Simulation summary

ordered Mg0.75Hg0.25O (space group No. 156) was studied in WC (remark: doubtful: the gap is so narrow that the bands may be inverted), where its CBM effective mass equals 0.20 m_0.
TiNiGa (space group No. 189) was studied in DFT-PBEsol, where its enthalpy of formation equals -0.6 eV per atom.
Within optPBE-vdW, HfSn2S6 (space group No. 148) (external pressure of 2 GPa) is found to have an average volume per atom of 23 Å^3/atom.
Within DFT-r2SCAN, ScAlRh2 (space group Fm-3m) is found to have a crystallographic density Dx of 7.803 g/cm^3, a mean nearest-neighbor separation of 2.677 angstrom, a unit cell dimension a of 6.183 angstrom and an avg. NN distance at the Al site (8 neighbors) of 2.677 angstrom.
Within DFT-HSE06, Ba2MgSe3 (space group No. 71) (remark: doubtful: two programs disagree under PBEsol) is found to have a theoretical band gap Eg of 2.8 eV.
Mg2H2O3 (space group No. 164) (uniaxial strain ε = -2% along [11-20]) was studied in rVV10, where its average volume per atom equals 9 Å^3/atom.
Within r2SCAN+rVV10, Ge2Y2S5 (space group No. 164) is found to have a theoretical band gap Eg of 1.1 eV.
Co2MoSi3 (space group No. 115) was studied in DFT-PBEsol (remark: without LO-TO splitting), where its maximum zone-center phonon frequency (no LO-TO splitting) equals 408 cm^-1.
Within DFT-r2SCAN, ordered Sr0.5Ca0.5S (space group No. 166) (+1% (10-10) biaxial strain) is found to have a unit cell dimension a of 4.144 angstrom, a unit-cell edge length c of 20.57 angstrom, a crystallographic density Dx of 3.097 g/cm^3, a mean nearest-neighbor separation of 2.914 angstrom, a minimum distance from S to its nearest neighbors of 2.887 angstrom and a largest S–ligand distance in the first coordination shell of 3.009 angstrom.
RbTaF6 (space group No. 225) (+2% [001] uniaxial strain, lateral dimensions fixed) was studied in DFT-PBEsol, where its lowest optical phonon frequency at Γ (imaginary shown as negative) equals 20.96 cm^-1, its mean electronic dielectric constant ε∞ equals 1.694, its n∞ (orientational average) equals 1.301 and its double refraction (ne − no) equals -0.003.
AgSn2 (space group No. 58) was studied in AM05, where its enthalpy of formation equals 0.1 eV per atom.
Within DFT-r2SCAN, Sr2Ir2ZnCd3 (space group No. 6) is found to have an average volume per atom of 25 Å^3/atom.